Simulation summary

V_O near the a-Al2O3/a-SiO2 interface, 2.6 Å into the amorphous Al2O3 from interface 1, at a site bonded to 3 Al
functional: DFT-HSE06
remark: one site in one model; a nearby site is lower; a lower state of another sort isn't counted; not converged with the cell's size; a lower structure may be missing; this method missed its lab check
ε(+2/+1) − E_VBM, a-Al2O3: 2.83 eV
E_CBM(a-Al2O3) − ε(+2/+1): 2.61 eV
ε(+2/+1) − E_VBM, a-SiO2: 3.35 eV
E_CBM(a-SiO2) − ε(+2/+1): 4.12 eV